Calculated properties

LAK ΔSCF on r²SCAN geometries run on amorphous InGaZnO_x (In/Ga/Zn molar ratio 4/2/3), hydroxyl's O at interstitial H (charge +1) (remark: a learned potential made the glass; without the cell's charged background, about 0.2 eV higher per unit of positive charge; some sites aren't minima in HSE06; some sites include a lasting rearrangement of the glass) finished: mean O 1s core-level binding-energy shift over 24 sites (relative to the O mean in the defect-free film) = 1.53 eV, O 1s core-level shift (CLS) from the mean O 1s BE of the defect-free film, minimum across 24 sites = 0.76 eV, O 1s BE shift vs. the defect-free film's O mean (highest of 24 sites) = 2.13 eV, O 1s XPS binding-energy shift from the element's average in the defect-free film (mean over the 4 sites 3-fold coordinated by In) = 1.74 eV
HSE06 ΔSCF on r²SCAN geometries run on amorphous Ga-Zn-O with Ga:Zn = 2:1, O atom (neighbours Ga at 1.79 Å (which has 4 O), Ga at 1.82 Å (5 O); 3.53 Å from the defect) at an O vacancy with one H 3.0 Å away (charge -1; as H on metal; the missing O was bonded to 2 Ga and 2 Zn; the metals nearest to the vacant site are Ga at 1.1 Å, Ga at 1.7 Å, Zn at 2.5 Å, Ga at 3.2 Å and Zn at 3.4 Å) (remark: not checked against measurements; a learned potential made the glass; metals trap two of the electrons; includes a lasting rearrangement of the glass; without the cell's charged background, about 0.2 eV higher per unit of positive charge) finished: core-electron binding energy shift ΔCEBE of O 1s from the O mean in the defect-free film = -1.03 eV
PBEsol ΔSCF on r²SCAN+rVV10 geometries run on aminated monoclinic HfO2(001), with 3.8 bridging NH2 and 3.8 bridging OH per nm², O atom (bonded to H and C, and to Hf of the surface; accepting an H bond from N, donating an H bond to O) of intact adsorbed EtOH, coverage 0.95 per nm² (remark: not checked against measurements; the surface is metastable, as it has a lower form) finished: O 1s core-level shift relative to O bonded to H and C in gaseous EtOH = -0.91 eV
PBEsol ΔSCF on r²SCAN+rVV10 geometries run on clean hexagonal La2O3(0001), surface O atom (bonded to H and 3 La; 0.5 Å above the adsorbate-free surface's top heavy atom) beside reacted HF (split into F (on La) and H (on O)), 0.83 nm⁻² coverage (remark: its lab check passed, but had no case like this; the substrate's O line converged slowly; other products may be lower; a little less sure, as it converged slowly) finished: O 1s CLS relative to the substrate component = 2.48 eV
HSE06 ΔSCF run on m-phase HfO2(001) on an amorphous SiO2 layer, O atom (bonded to 2 Si at 1.64 to 1.66 Å and 1 Hf at 2.64 Å; 3.7 Å from the defect's centre; 1.1 Å into the amorphous SiO2 from the interface) at an O vacancy with added 2 H (charge 0; 0.3 Å into the amorphous SiO2 from the interface) in a stack (remark: atoms' shifts narrowly missed their lab check; one small model of the interface; atoms move off their sites) finished: ΔEB(O 1s) relative to the same atom in the defect-free system = 1.86 eV
LAK ΔSCF on r²SCAN geometries run on amorphous InGaZnO_x (In/Ga/Zn molar ratio 1/3/2), O atom (neighbours Ga at 1.83 Å (which has 4 O), Ga at 1.83 Å (4 O), Zn at 1.92 Å (4 O)), pristine structure from quench run 8 (remark: not checked against measurements; a learned potential made the glass) finished: core-electron binding energy shift ΔCEBE of O 1s from the O mean in the defect-free film = 0.18 eV
PBEsol ΔSCF on HSE06 geometries run on Si(001)/SiO2/HfO2 (model 2), O atom (bonded to 2 Si at 1.63 to 1.64 Å with an angle of 151°; 2.0 Å from the defect's centre; 0.1 Å into the Si from the Si/SiO2 interface at the channel's lower face) at a Si dangling bond (backed by two Si and one O) with added F (charge 0; at the Si/SiO2 interface at the channel's lower face) in a stack (remark: atoms' shifts narrowly missed their lab check; one small model of the interface) finished: ΔEB(O 1s) relative to the same atom in the defect-free system = 0.14 eV, initial-state contribution to the O 1s core-level shift relative to the same atom without the defect = 0.11 eV, O 1s chemical shift due to final-state effects, relative to the same atom in the defect-free system = 0.03 eV
LAK ΔSCF on r²SCAN geometries run on amorphous InGaZnO_x (In/Ga/Zn molar ratio 1/4/1), O atom (neighbours Ga at 1.87 Å (which has 4 O), Zn at 1.97 Å (4 O), Zn at 2.08 Å (4 O), Ga at 2.10 Å (5 O); 2.49 Å from the defect) at interstitial H (charge -1; as H on metal; nearest metals Ga at 1.7 Å, Zn at 1.8 Å, Ga at 2.8 Å, Ga at 3.0 Å and Ga at 3.1 Å) (remark: not checked against measurements; a learned potential made the glass; usually not the lowest form at this charge; without the cell's charged background, about 0.2 eV higher per unit of positive charge) finished: core-electron binding energy shift ΔCEBE of O 1s from the O mean in the defect-free film = -0.22 eV